Simulation summary

Calculations on an F atom (bonded to 2 Hf of the surface; F-surface Hf 2.05 to 2.19 Å) of reacted ClF3 (split into ClF (on O) and 2 × F (on Hf)) on clean (001) face of HfO2 in the monoclinic phase (surface coverage 0.95 nm⁻²) with PBEsol ΔSCF on r2SCAN+rVV10 geometries (remark: its lab check passed, but had no case like this; the surface is metastable, as it has a lower form; other products may be lower) yield a BE(F 1s) relative to E_vac of the surface prior to adsorption (single-line experimental calibration) of 691.16 eV.